{"compound": "MoTa3Si2C6", "space_group": "P3m1", "system": "boron at the carbon position (site 5 of 6), site fraction 1/24", "method": "r²SCAN", "a-axis lattice constant [Å]": 3.233, "cell length c [Å]": 16.77, "mean distance between the dopant and its 4 nearest neighbours [Å]": 2.113, "relative change in volume per atom [%]": 0.366}
{"compound": "RhIr3Y2", "space_group": "R-3m", "system": "cobalt at the rhodium position, site fraction 1/4", "method": "r²SCAN", "a-axis lattice constant [Å]": 5.337, "cell length c [Å]": 12.88, "mean distance between the dopant and its 6 nearest neighbours [Å]": 2.582, "relative change in volume per atom [%]": -1.032}
{"compound": "ZnPb5S5Te", "space_group": "P1", "method": "r²SCAN", "a-axis lattice constant [Å]": 4.222, "b [Å]": 6.808, "cell length c [Å]": 12.30}
{"compound": "Nb3Se2", "space_group": "I4/mmm", "method": "r2SCAN+D3(BJ)", "a-axis lattice constant [Å]": 3.392, "cell length c [Å]": 16.68, "mass density [g/cc]": 7.556, "mean distance to the closest neighbouring atom [Å]": 2.698, "average distance d_avg from Se to the 5 nearest atoms [Å]": 2.698}
{"compound": "1T-ZrTe2", "space_group": "P-3m1", "system": "vanadium at the zirconium position, site fraction 1/9", "method": "r2SCAN+D3(BJ)", "a-axis lattice constant [Å]": 3.955, "cell length c [Å]": 6.678, "mean distance between the dopant and its 6 nearest neighbours [Å]": 2.817, "relative change in volume per atom [%]": -1.790}
{"compound": "Ca2Al2O5", "space_group": "Ima2", "system": "Ru substituting for Al (4-fold site), 1 in 8", "method": "r²SCAN", "a-axis lattice constant [Å]": 14.82, "b [Å]": 5.317, "cell length c [Å]": 5.237, "mean distance between the dopant and its 4 nearest neighbours [Å]": 1.991, "relative change in volume per atom [%]": 1.618}
{"compound": "Hf4Sn4Ge8SO31", "space_group": "Cm", "method": "PBEsol", "a-axis lattice constant [Å]": 9.319, "b [Å]": 12.33, "cell length c [Å]": 10.35}
{"compound": "MgK2C2O6", "space_group": "R-3m", "system": "silver at the magnesium position, site fraction 1/4", "method": "r²SCAN", "a-axis lattice constant [Å]": 5.196, "cell length c [Å]": 17.39, "mean distance between the dopant and its 6 nearest neighbours [Å]": 2.329, "relative change in volume per atom [%]": 2.894}
{"compound": "RuMo2Te4", "space_group": "P1", "method": "r²SCAN", "a-axis lattice constant [Å]": 7.120, "b [Å]": 7.164, "cell length c [Å]": 7.181}
{"compound": "Nb3Ta3AsP5", "space_group": "P1", "system": "tungsten at the tantalum position (next to 4 As and 2 P), site fraction 1/12", "method": "PBEsol", "a-axis lattice constant [Å]": 3.323, "b [Å]": 3.336, "cell length c [Å]": 17.16, "mean distance between the dopant and its 6 nearest neighbours [Å]": 2.524, "relative change in volume per atom [%]": -0.320}
{"compound": "Ga4NP2As", "space_group": "Pmm2", "method": "r²SCAN", "a-axis lattice constant [Å]": 3.741, "b [Å]": 3.741, "cell length c [Å]": 10.44}
{"compound": "GaTi8C4", "space_group": "C2/m", "system": "scandium at the titanium position (site 2 of 2), site fraction 1/16", "method": "r²SCAN", "a-axis lattice constant [Å]": 14.96, "b [Å]": 3.126, "cell length c [Å]": 10.61, "mean distance between the dopant and its 3 nearest neighbours [Å]": 2.260, "relative change in volume per atom [%]": 1.485}